DFT results

IrNiGdGe2 (P4/nmm) was studied in PBE+U, where its heat of formation equals -0.67 eV atom⁻¹. Within r2SCAN+rVV10, Ge4SSe2Te (Pm) (remark: doubtful: it includes the strain energy of another functional's geometry) is found to have a heat of formation of -0.15 eV atom⁻¹. VTaO5 (P2_1/m) was studied in vdW-DF-cx, where its heat of formation equals -2.73 eV atom⁻¹. 19H-carborundum (P3m1) was studied in r2SCAN+rVV10 (remark: doubtful: it includes the strain energy of another functional's geometry), where its heat of formation equals -0.36 eV atom⁻¹. Measurements on SiC (phase not stated) find a formation enthalpy of -65.3 kJ/mol (298 K, marked uncertain). Mg5S4Se (R3m) was studied in PET-OMAD-S (machine-learned potential), where its heat of formation equals -1.37 eV atom⁻¹. Within DFT-PBEsol, MoNbN2 (P-6m2) is found to have a heat of formation of -0.89 eV atom⁻¹. Within MS2, a two-dimensional structure of SnSSe is found to have a heat of formation of -0.45 eV atom⁻¹. Within vdW-DF-cx, Mo3WS8 (Imm2) (remark: doubtful: it includes the strain energy of another functional's geometry) is found to have a heat of formation of -1.14 eV atom⁻¹. Within DFT (LDA), Al2Cu (C2/m) is found to have a heat of formation of -0.09 eV atom⁻¹. In the lab, Al2Cu (I4/mcm) shows a formation enthalpy of -9.75 kcal/mol (298 K). Within DFT-PBEsol, Pb3Se2Te (C2/c) is found to have a heat of formation of -0.46 eV atom⁻¹. Within DFT (LDA), CuBr (P63/mmc) is found to have a heat of formation of -0.38 eV atom⁻¹. Measurements on CuBr (sphalerite, F-43m) find a formation enthalpy of -25.1 kcal/mol (298 K). Within SevenNet-l3i5 (machine-learned potential), GaAlNP (Pmc21) is found to have a heat of formation of -0.54 eV atom⁻¹. Within MACE-MPA-0 (machine-learned potential), NbHf2ZrSi4 (Pmmm) is found to have a heat of formation of -0.44 eV atom⁻¹. Within RPBE, Pd3PtGe4 (Pm) (remark: doubtful: it includes the strain energy of another functional's geometry) is found to have a heat of formation of -0.40 eV atom⁻¹. Mg2PBr (P-6m2) was studied in MACE-MPA-0 (machine-learned potential) (remark: doubtful: it includes the strain energy of another functional's geometry), where its heat of formation equals -0.26 eV atom⁻¹. NaLuBiI (P4/mmm) was studied in PBE+D3(BJ), where its heat of formation equals -1.00 eV atom⁻¹. Tl2Eu (P6_3/mmc) was studied in MACE-MPA-0 (machine-learned potential), where its heat of formation equals -0.33 eV atom⁻¹. As2IrCoO6 (P4mm) was studied in rev-vdW-DF2, where its heat of formation equals -0.63 eV atom⁻¹. Within DFT-r2SCAN, Mo2VN3 (P6_3/mmc) (remark: doubtful: it includes the strain energy of another functional's geometry) is found to have a heat of formation of -0.76 eV atom⁻¹. Within PET-MAD-S 1.6 (machine-learned potential), SnIn7 (P-6m2) is found to have a heat of formation of 0.04 eV atom⁻¹. Within BLYP, MoWSi4 (C2/m) is found to have a heat of formation of -0.05 eV atom⁻¹. TiZrC2 (Pmmn) was studied in DFT-PBE, where its heat of formation equals -0.84 eV atom⁻¹. VTlOF3 (P2_1) was studied in PBE+U, where its heat of formation equals -2.64 eV atom⁻¹. Within DFT-PBE, NbVCSi (R3m) is found to have a heat of formation of -0.43 eV atom⁻¹.